Computed values

LAK on r2SCAN geometries run on amorphous In-Zn oxide (In:Zn = 5:1), H atom (of a hydroxyl; nearest O at 0.996 and 1.64 Å; its O has In at 2.28 Å (which has 6 O), In at 2.29 Å (6 O), In at 2.45 Å (6 O)) at interstitial H (charge -1; as a hydroxyl; nearest metals In at 2.6 Å, In at 2.8 Å, In at 2.8 Å, In at 2.8 Å and In at 2.8 Å) (remark: such values missed their lab check, which had only other elements; a learned potential made the glass; it may ionize in a larger cell; metals trap two of the electrons, and in HSE06 such forms are almost never as stable as charge +1; includes a lasting rearrangement of the glass) finished: ²H quadrupole coupling constant C_Q = 0.199 MHz, quadrupolar asymmetry parameter ηQ = 0.02
PBEsol on r2SCAN geometries run on TaSi2 (tantalum silicide) [P6222], Re dopant on a Ta site (Re_Ta) (remark: not checked against measurements) finished: defect formation energy of dissolved Re, chemical potentials fixed by bulk Re and bulk Ta = 0.80 eV
LAK on r2SCAN geometries run on amorphous oxide with a metal composition of In:Ga:Zn = 2:3:1, O atom (bonded to 1 In, 1 Ga and 1 Zn at 1.94 to 2.14 Å), defect-free, melt-quenched sample 4 (remark: such values missed their lab check; a learned potential made the glass) finished: C_Q(¹⁷O) = 4.23 MHz
rev-vdW-DF2 run on nitrogen in-diffusion at Ru(10-11), initial state: most stable surface site, final state: most stable subsurface site down to 2.15 Å, moving atom: the most weakly adsorbed of 7 N per cell (10.6 nm⁻²), others remain adsorbed (remark: not checked against measurements; metastable, as a structure with two adatoms bonded lies lower; the highest saddle may be that of a move along the surface) finished: Ea (overall, without ZPE) = 1.42 eV, zero-point energy (ZPE) contribution to the activation barrier = 0 eV, pre-exponential factor at 300 °C = 4.5e+12 s⁻¹
DFT (PBEsol) run on wurtzite BeO, migration of the Au interstitial, path: the lowest for long-range travel within one plane, charge +1 (remark: a rival form or path lies close; not checked against measurements) finished: lowest eigenvalue of the saddle-point elastic dipole tensor relative to the orientation-averaged ground state (positive for lattice expansion) = -5.5 eV, middle eigenvalue of ΔP = P_saddle − ⟨P_ground state⟩, with ⟨ ⟩ the average over orientations (positive for lattice expansion) = 2.5 eV, maximum eigenvalue of the elastic dipole difference P_saddle − ⟨Pgs⟩, with ⟨ ⟩ the average over orientations (positive = expansive) = 11.5 eV
r2SCAN-D4/SMD//B3LYP-D4 run on the aqueous oxidation of the Si-Ge bond of SiH3-GeH3 (a cluster model of SiGe) by H2SO5, 3 further explicit waters, etchant at 1 mol/L, its parts already together, one-step oxidation (remark: this method missed its lab check) finished: free energy of the pre-reaction complex with respect to the isolated reactants at 25 °C = 29.2 kJ/mol, transition-state Gibbs free energy relative to separated reactants, Si-O and Ge-O formation, Si-Ge and O-O cleavage and 2 H transfers at 25 °C = 90.5 kJ/mol, ΔGPC relative to isolated reactants (T = 25 °C) = -407.6 kJ/mol
r2SCAN ΔSCF on r2SCAN+rVV10 geometries run on clean α-Al2O3(0001) slab, surface O atom (bonded to 3 Al, and to Ti of the adsorbate; 0.1 Å below the adsorbate-free surface's top heavy atom; O-Al 1.79 to 1.99 Å, O-adsorbate Ti 2.19 Å) beside intact adsorbed TiBr4, surface coverage 0.73 nm⁻² (remark: its lab check passed, but had no case like this; partly dissociated, with a bond stretched by over 18%) finished: O 1s core-level binding energy (CLBE, from the surface's pre-adsorption vacuum level, aligned to one measured peak) = 536.02 eV, EB(O 1s) − EB(substrate O 1s) = 0.68 eV, O 1s CLS in the initial-state approximation, relative to the substrate peak = 0.98 eV, final-state relaxation term in BE(O 1s) − BE(substrate O 1s) = -0.30 eV
ωB97X-D3(BJ) run on gas-phase insertion pathway from HfF4 + SiF2 to Hf(SiF3)F3 (remark: a species has a lower isomer) finished: molar reaction entropy ΔrS at T = 298 K and p = 1 bar = -151.0 J/(mol K), ΔZPE_rxn = 7.8 kJ/mol
DFT (r2SCAN) run on 2H-AlN, complex of a Ge dopant on an Al site and a missing N atom (Ge_Al–v_N), spin magnetic moments of 0 and 1 μB in charge states 0 and -1, respectively, metastable in charge state 0 (remark: one charge is never the lowest (negative U)) finished: ΔQ (0/-1) = 1.55 amu^½ Å, maximum ionic displacement between the 0 and -1 charge states = 0.15 Å
DFT (r2SCAN) run on amorphous oxide with a metal composition of In:Ga:Zn = 1:4:1, O atom (bonded to 1 In and 2 Ga; 3.12 Å from the defect) at an O vacancy (charge 0; the missing O was bonded to 2 Ga; nearest metals Ga at 1.7 Å, Ga at 1.7 Å, Zn at 2.7 Å, Ga at 2.9 Å and Zn at 3.1 Å) (remark: not checked against measurements; a learned potential made the glass; with the core hole its sign may differ) finished: O 1s XPS binding energy shift (initial-state approximation) referenced to the mean of all O sites in the defect-free film = -0.15 eV, initial-state O 1s core-level shift (CLS) from the same atom's binding energy in the pristine structure = 0.01 eV
PBEsol ΔSCF on r2SCAN+rVV10 geometries run on W(110)-(2×1) with 0.5 ML of O in threefold hollow sites, surface W atom (bonded to H, O and 10 W; 1.2 Å below the adsorbate-free surface's top heavy atom; one of 2 alike) beside the adsorbed product of the step H2 → H* + H* (H2 dissociates at a bond to H), surface coverage 0.88 nm⁻² (remark: its lab check passed, but had no case like this; the product may have lower forms) finished: W 4f7/2 core-level binding energy relative to EF (calibrated against one experimental peak) = 31.53 eV, EB(W 4f7/2) − EB(substrate W 4f7/2) = 0.14 eV
DFT (r2SCAN) run on intermetallic RhAl [Pm-3m], Ni diffusion via vacancies, substitutional on the Al site, paired with V_Al (remark: this method missed its lab check) finished: activation energy of diffusion at a fixed vacancy concentration = 2.75 eV